DFT results

Task: estimate the transition-state theory on rev-vdW-DF2//r²SCAN+rVV10 result for the reaction O-H* + MoCl5 → O-MoCl4* + HCl at a full inhibitor layer of (3-aminopropyl)triethoxysilane (bound by APTES + H* → SiC7H18NO2* + C2H6O; 1.4 per nm²) on a-SiO2 with an OH site density of 4.1 sites/nm² (1.45 nm² cell, gas at 10 Pa) (remark: not checked against measurements; an unconfirmed saddle; one patch of a glass that a learned potential made; the slab has a lower form; with estimated vibrations).
Answer: lg(k/s⁻¹) for the reaction starting from the adsorbed state, 400 °C 5.0